crystal	system	functional	remark	result
amorphous InGaZnO_x (In/Ga/Zn molar ratio 2/3/1)	O atom (bonded to 2 In and 1 Zn at 1.96 to 2.15 Å), defect-free, quenched sample 3	r²SCAN with semicore states	such values missed their lab check; a learned potential made the glass; the sign means little, as η is near 1	quadrupole coupling C_Q of ¹⁷O 2.85 MHz
amorphous oxide of In and Zn in the atomic ratio 1:3	O atom (bonded to 3 In and 1 Zn; 2.50 Å from the defect) at an O vacancy holding two H (charge +2; as one H on metal and a hydroxyl; the missing O was bonded to 1 In and 3 Zn; nearest metals In at 1.9 Å, Zn at 2.2 Å, Zn at 2.2 Å, Zn at 2.3 Å and In at 3.3 Å)	HSE06 on r²SCAN geometries	such values missed their lab check; a learned potential made the glass	quadrupole coupling C_Q of ¹⁷O 3.29 MHz
amorphous oxide of In and Ga in the atomic ratio 1:2	O atom (bonded to 2 In and 2 Ga; 3.81 Å from the defect) at interstitial H (charge -1; as a hydroxyl; nearest metals Ga at 2.4 Å, In at 2.8 Å, Ga at 2.9 Å, Ga at 3.1 Å and Ga at 3.4 Å)	DFT (r2SCAN)	such values missed their lab check; a learned potential made the glass; metals trap two of the electrons, and in HSE06 such forms are almost never as stable as charge +1	quadrupole coupling C_Q of ¹⁷O -2.09 MHz; field-gradient asymmetry η 0.21
amorphous Ga2O3	O atom (bonded to 3 Ga; 2.82 Å from the defect) at interstitial H (charge -1; as a hydroxyl; nearest metals Ga at 2.5 Å, Ga at 2.5 Å, Ga at 2.7 Å, Ga at 3.2 Å and Ga at 3.2 Å)	HSE06 on r²SCAN geometries	such values missed their lab check; a learned potential made the glass; metals trap two of the electrons	quadrupole coupling C_Q of ¹⁷O 5.84 MHz
amorphous InGaZnO_x (In/Ga/Zn molar ratio 3/2/1)	O atom (bonded to 1 In, 1 Ga and 1 Zn; 3.08 Å from the defect) at interstitial H (charge -1; as H on metal; nearest metals Zn at 1.8 Å, In at 1.9 Å, Ga at 2.6 Å, Ga at 3.0 Å and In at 3.0 Å)	HSE06 on r²SCAN geometries	such values missed their lab check; a learned potential made the glass; usually not the lowest form at this charge	quadrupole coupling C_Q of ¹⁷O -3.49 MHz
amorphous oxide of Ga and Zn in the atomic ratio 5:1	O atom (bonded to 3 Ga; to 3 Ga and 1 Zn without the defect; 2.78 Å from the defect) at an O vacancy (charge 0; the missing O was bonded to 3 Ga and 1 Zn; nearest metals Ga at 1.6 Å, Ga at 1.8 Å, Ga at 2.1 Å, Zn at 2.7 Å and Ga at 3.5 Å)	HSE06 on r²SCAN geometries	such values missed their lab check; a learned potential made the glass	quadrupole coupling C_Q of ¹⁷O 3.87 MHz
amorphous oxide of In and Zn in the atomic ratio 1:1	O atom (bonded to 3 In and 1 Zn at 2.10 to 2.24 Å), defect-free, quenched sample 6	LAK on r²SCAN geometries	such values missed their lab check; a learned potential made the glass	quadrupole coupling C_Q of ¹⁷O 2.50 MHz
amorphous In-Ga-Zn oxide (In:Ga:Zn = 3:1:1)	O atom (bonded to 1 In, 1 Ga and 1 Zn; 2.90 Å from the defect) at an O vacancy holding one H (charge +1; as H on metal; the missing O was bonded to 4 In; nearest metals In at 2.1 Å, In at 2.2 Å, In at 2.6 Å, In at 2.6 Å and In at 3.7 Å)	DFT (r2SCAN)	such values missed their lab check; a learned potential made the glass	quadrupole coupling C_Q of ¹⁷O 4.51 MHz; field-gradient asymmetry η 0.79
amorphous InGaZnO_x (In/Ga/Zn molar ratio 2/1/3)	O atom (bonded to 2 In and 1 Zn; to 2 In and 2 Zn without the defect; 2.77 Å from the defect) at an O vacancy (charge +2; the missing O was bonded to 3 In and 1 Zn; nearest metals In at 2.3 Å, In at 2.3 Å, In at 2.4 Å, Zn at 2.8 Å and Zn at 3.3 Å)	LAK on r²SCAN geometries	such values missed their lab check; a learned potential made the glass	quadrupole coupling C_Q of ¹⁷O 4.67 MHz
amorphous Ga-Zn oxide (Ga:Zn = 1:1)	O atom (bonded to 2 Ga and 1 Zn; 3.80 Å from the defect) at an O vacancy (charge 0; the missing O was bonded to 1 Ga and 2 Zn; nearest metals Ga at 1.4 Å, Zn at 1.5 Å, Zn at 1.8 Å, Ga at 3.3 Å and Ga at 3.4 Å)	LAK on r²SCAN geometries	such values missed their lab check; a learned potential made the glass	quadrupole coupling C_Q of ¹⁷O 5.70 MHz
amorphous Ga-Zn oxide (Ga:Zn = 1:5)	O atom (bonded to 4 Zn; 3.62 Å from the defect) at an O vacancy (charge 0; the missing O was bonded to 1 Ga and 3 Zn; nearest metals Zn at 1.5 Å, Zn at 1.6 Å, Zn at 1.6 Å, Ga at 2.6 Å and Zn at 3.2 Å)	DFT (r2SCAN)	such values missed their lab check; a learned potential made the glass	quadrupole coupling C_Q of ¹⁷O 2.76 MHz; field-gradient asymmetry η 0.18
amorphous oxide of In and Ga in the atomic ratio 1:5	O atom (bonded to 3 Ga; 3.77 Å from the defect) at an O vacancy holding two H (charge +2; as one H on metal and a hydroxyl; the missing O was bonded to 3 Ga; nearest metals Ga at 1.9 Å, Ga at 1.9 Å, Ga at 3.1 Å, Ga at 3.8 Å and Ga at 3.9 Å)	LAK on r²SCAN geometries	such values missed their lab check; a learned potential made the glass	quadrupole coupling C_Q of ¹⁷O 4.00 MHz
amorphous InGaZnO_x (In/Ga/Zn molar ratio 1/1/4)	O atom (bonded to 4 Zn; 3.47 Å from the defect) at interstitial H (charge -1; as H on metal; nearest metals Zn at 1.6 Å, Zn at 1.8 Å, Zn at 2.7 Å, Zn at 3.0 Å and Ga at 3.1 Å)	DFT (r2SCAN)	such values missed their lab check; a learned potential made the glass; usually not the lowest form at this charge	quadrupole coupling C_Q of ¹⁷O 1.64 MHz; field-gradient asymmetry η 0.88
amorphous In-Zn oxide (In:Zn = 1:2)	O atom (bonded to 4 Zn; 3.31 Å from the defect) at interstitial H (charge -1; as H on metal; nearest metals Zn at 1.7 Å, Zn at 1.7 Å, Zn at 2.6 Å, Zn at 2.7 Å and Zn at 2.9 Å)	HSE06 on r²SCAN geometries	such values missed their lab check; a learned potential made the glass; usually not the lowest form at this charge; includes a lasting rearrangement of the glass; the sign means little, as η is near 1	quadrupole coupling C_Q of ¹⁷O 2.31 MHz
amorphous Ga-Zn oxide (Ga:Zn = 2:1)	O atom (bonded to 2 Ga and 2 Zn at 1.88 to 2.13 Å) (the lower in coupling of 2 such), defect-free, quenched sample 3	LAK on r²SCAN geometries	such values missed their lab check; a learned potential made the glass	quadrupole coupling C_Q of ¹⁷O -2.49 MHz
amorphous oxide of In and Ga in the atomic ratio 3:1	O atom (bonded to 3 In and 1 Ga; 2.94 Å from the defect) at an O vacancy (charge 0; the missing O was bonded to 2 In and 1 Ga; nearest metals In at 1.6 Å, Ga at 1.6 Å, In at 2.3 Å, In at 3.2 Å and Ga at 3.5 Å)	LAK on r²SCAN geometries	such values missed their lab check; a learned potential made the glass	quadrupole coupling C_Q of ¹⁷O 2.54 MHz
amorphous In2O3	O atom (bonded to 3 In at 2.08 to 2.17 Å), defect-free, quenched sample 7	LAK on r²SCAN geometries	such values missed their lab check; a learned potential made the glass	quadrupole coupling C_Q of ¹⁷O 4.93 MHz
amorphous InGaZnO_x (In/Ga/Zn molar ratio 1/1/2)	O atom (bonded to 4 Zn; 3.57 Å from the defect) at an O vacancy with one H 4.3 Å away (charge -1; as H on metal; the missing O was bonded to 2 In and 2 Zn; the metals nearest to the vacant site are In at 1.7 Å, Zn at 1.9 Å, Zn at 2.0 Å, Zn at 2.6 Å and Zn at 3.3 Å)	LAK on r²SCAN geometries	such values missed their lab check; a learned potential made the glass; it may ionize in a larger cell; metals trap two of the electrons, and in HSE06 such forms are almost never as stable as charge +1; includes a lasting rearrangement of the glass	quadrupole coupling C_Q of ¹⁷O 3.38 MHz
amorphous In-Zn oxide (In:Zn = 2:1)	O atom (bonded to 3 In and 1 Zn; 3.17 Å from the defect) at an O vacancy (charge 0; the missing O was bonded to 3 In and 1 Zn; nearest metals In at 1.6 Å, Zn at 1.8 Å, In at 2.0 Å, In at 2.9 Å and In at 3.7 Å)	LAK on r²SCAN geometries	such values missed their lab check; a learned potential made the glass; includes a lasting rearrangement of the glass	quadrupole coupling C_Q of ¹⁷O -2.09 MHz
amorphous InGaZnO_x (In/Ga/Zn molar ratio 5/1/3)	O atom (bonded to 3 In and 1 Zn; 2.79 Å from the defect) at interstitial H (charge +1; as a hydroxyl; nearest metals Zn at 2.3 Å, Zn at 2.4 Å, Zn at 2.6 Å, In at 2.8 Å and Zn at 3.0 Å)	DFT (r2SCAN)	such values missed their lab check; a learned potential made the glass	quadrupole coupling C_Q of ¹⁷O 1.80 MHz; field-gradient asymmetry η 0.52
amorphous InGaZnO_x (In/Ga/Zn molar ratio 1/4/1)	O atom (bonded to 1 In, 1 Ga and 2 Zn at 1.88 to 2.29 Å), defect-free, quenched sample 3	r²SCAN with semicore states	such values missed their lab check; a learned potential made the glass	quadrupole coupling C_Q of ¹⁷O 2.62 MHz
amorphous InGaZnO_x (In/Ga/Zn molar ratio 5/1/6)	O atom (bonded to 3 In and 1 Zn; 3.94 Å from the defect) at an O vacancy with one H 2.4 Å away (charge -1; as H on metal; the missing O was bonded to 1 In and 2 Zn; the metals nearest to the vacant site are Zn at 1.5 Å, Zn at 1.6 Å, In at 2.4 Å, Zn at 2.8 Å and Zn at 2.9 Å)	HSE06 on r²SCAN geometries	such values missed their lab check; a learned potential made the glass; it may ionize in a larger cell; metals trap two of the electrons, and in HSE06 such forms are almost never as stable as charge +1	quadrupole coupling C_Q of ¹⁷O 2.70 MHz
amorphous In-Zn oxide (In:Zn = 5:1)	O atom (bonded to 2 In and 1 Zn at 1.89 to 2.15 Å), defect-free, quenched sample 7	r²SCAN with semicore states	such values missed their lab check; a learned potential made the glass	quadrupole coupling C_Q of ¹⁷O 5.45 MHz
amorphous InGaZnO_x (In/Ga/Zn molar ratio 2/1/2)	O atom (bonded to 3 In; 3.01 Å from the defect) at interstitial H (charge -1; as H on metal; nearest metals Zn at 1.6 Å, Ga at 1.8 Å, In at 2.8 Å, In at 3.1 Å and In at 3.3 Å)	HSE06 on r²SCAN geometries	such values missed their lab check; a learned potential made the glass; usually not the lowest form at this charge	quadrupole coupling C_Q of ¹⁷O 4.45 MHz